Calculated properties

Task: estimate the DFT-r2SCAN result for Mn at the Σ13 (31-40)[0001] symmetric tilt grain boundary in hcp Ru (substituting for Ru 0.6 Å from the boundary plane, one solute atom per 0.83 nm²) (remark: this method missed its lab check).
Answer: solute segregation energy, referenced to a substitutional site in bulk Ru (negative values favour segregation) -0.39 eV